Simulation summary

Within ωB97M-V/SMD//B3LYP-D4, the fourth transition state in the aqueous cleavage of the Si-H bond of SiH2(NH2)-H (a cluster model of hydrogen-rich nitride or polysilazane) by F⁻ (3 further explicit waters, etchant at 1 mol/L, associative path; at this point: Si-H breaks) is found to have a Si-H Wiberg bond order (bond to the leaving group) of 0.23, an intrinsic atomic orbital charge on the central Si of 1.30 e and an intrinsic atomic orbital charge on the leaving H of -0.47 e.

the first transition state in the aqueous oxidation of the Si-H bond of SiH2(GeH3)-H (a cluster model of SiGe) by ClO⁻ (3 further explicit waters, etchant at 1 mol/L, multistep oxidation; at this point: Si-O forms) was studied in ωB97M-V/SMD//B3LYP-D4, where its Si-H Wiberg bond order (bond to the leaving group) equals 0.85, its intrinsic atomic orbital charge on the central Si equals 0.50 e, its intrinsic atomic orbital charge on the leaving H equals -0.23 e and its Si-O Wiberg bond order (forming bond) equals 0.19.

the transition state in the aqueous cleavage of the Si-H bond of Si(SiH3)3-H (a cluster model of silicon) by water (6 further explicit waters, in pure water, direct path with no adduct; at this point: Si-O forms, Si-H breaks and 4 H transfers) was studied in ωB97M-V/SMD//B3LYP-D4, where its Si-H Wiberg bond order (bond to the leaving group) equals 0.44, its intrinsic atomic orbital charge on the central Si equals 0.34 e, its intrinsic atomic orbital charge on the leaving H equals -0.35 e and its Si-O Wiberg bond order (forming bond) equals 0.48.

Within ωB97M-V/SMD//B3LYP-D4, the intermediate in the aqueous cleavage of the Si-H bond of Si(SiH3)3-H (a cluster model of silicon) by HF (6 further explicit waters, etchant at 1 mol/L, associative path; at this point: adduct) is found to have a Si-H Wiberg bond order (bond to the leaving group) of 0.90, an intrinsic atomic orbital charge on the central Si of 0.34 e, an intrinsic atomic orbital charge on the leaving H of -0.15 e and a Si-F Wiberg bond order (new bond) of 0.26.

the intermediate in the aqueous cleavage of the Si-H bond of Si-H on the dimer of a nine-atom cage cut from Si(100) and capped with H (a cluster model of silicon) by water (helped by NH3) (3 further explicit waters, etchant at 1 mol/L, associative path; at this point: adduct) was studied in ωB97M-V/SMD//B3LYP-D4, where its Si-H Wiberg bond order (bond to the leaving group) equals 0.88, its intrinsic atomic orbital charge on the central Si equals 0.41 e, its intrinsic atomic orbital charge on the leaving H equals -0.15 e and its Si-O Wiberg bond order (new bond) equals 0.38.

the first transition state in the aqueous cleavage of the Si-H bond of Si(OH)3-H by OH⁻ with N(CH3)4⁺ (3 further explicit waters, etchant at 1 mol/L, its parts already together, associative path; at this point: Si-O forms) was studied in ωB97M-V/SMD//B3LYP-D4, where its Si-H Wiberg bond order (bond to the leaving group) equals 0.82, its intrinsic atomic orbital charge on the central Si equals 1.64 e, its intrinsic atomic orbital charge on the leaving H equals -0.24 e and its Si-O Wiberg bond order (forming bond) equals 0.20.

Within ωB97M-V/SMD//B3LYP-D4, the first transition state in the aqueous oxidation of the Si-H bond of Si(OSiH3)2(SiH3)-H (a cluster model of silicon's native oxide) by H2O2 with F⁻ (3 further explicit waters, etchant at 1 mol/L, its parts already together, multistep oxidation; at this point: Si-O forms and H transfer) is found to have a Si-H Wiberg bond order (bond to the leaving group) of 0.86, an intrinsic atomic orbital charge on the central Si of 1.19 e, an intrinsic atomic orbital charge on the leaving H of -0.19 e and a Si-O Wiberg bond order (forming bond) of 0.26.

Within ωB97M-V/SMD//B3LYP-D4, the first transition state in the aqueous oxidation of the Si-H bond of SiH2(CH3)-H (a cluster model of hydrogen-rich SiC or SiCO) by HO2⁻ (3 further explicit waters, etchant at 1 mol/L, multistep oxidation; at this point: Si-O forms) is found to have a Si-H Wiberg bond order (bond to the leaving group) of 0.85, an intrinsic atomic orbital charge on the central Si of 0.82 e, an intrinsic atomic orbital charge on the leaving H of -0.24 e and a Si-O Wiberg bond order (forming bond) of 0.16.

Within ωB97M-V/SMD//B3LYP-D4, the second transition state in the aqueous cleavage of the Si-H bond of SiH(NH2)2-H (a cluster model of hydrogen-rich nitride or polysilazane) by OH⁻ (3 further explicit waters, etchant at 1 mol/L, associative path; at this point: Si-H breaks) is found to have a Si-H Wiberg bond order (bond to the leaving group) of 0.18, an intrinsic atomic orbital charge on the central Si of 1.47 e and an intrinsic atomic orbital charge on the leaving H of -0.57 e.

the second transition state in the aqueous cleavage of the Si-H bond of SiF3-H by acid hydrolysis with H3O⁺ (3 further explicit waters, etchant at 1 mol/L, associative path; at this point: Si-H breaks and H transfer) was studied in ωB97M-V/SMD//B3LYP-D4, where its Si-H Wiberg bond order (bond to the leaving group) equals 0.30, its intrinsic atomic orbital charge on the central Si equals 1.95 e and its intrinsic atomic orbital charge on the leaving H equals -0.18 e.

Within ωB97M-V/SMD//B3LYP-D4, the first transition state in the aqueous cleavage of the Si-H bond of SiH-H on an edge of a ten-atom cage cut from silicon and capped with H, as on a (100) face (a cluster model of silicon) by OH⁻ with N(CH3)4⁺ (3 further explicit waters, etchant at 1 mol/L, its parts already together, associative path; at this point: Si-O forms) is found to have a Si-H Wiberg bond order (bond to the leaving group) of 0.84, an intrinsic atomic orbital charge on the central Si of 0.32 e, an intrinsic atomic orbital charge on the leaving H of -0.21 e and a Si-O Wiberg bond order (forming bond) of 0.15.

Within ωB97M-V/SMD//B3LYP-D4, the first transition state in the aqueous cleavage of the Si-H bond of SiH2(OH)-H by HF2⁻ (3 further explicit waters, etchant at 1 mol/L, associative path; at this point: Si-F forms) is found to have a Si-H Wiberg bond order (bond to the leaving group) of 0.90, an intrinsic atomic orbital charge on the central Si of 1.03 e, an intrinsic atomic orbital charge on the leaving H of -0.20 e and a Si-F Wiberg bond order (forming bond) of 0.19.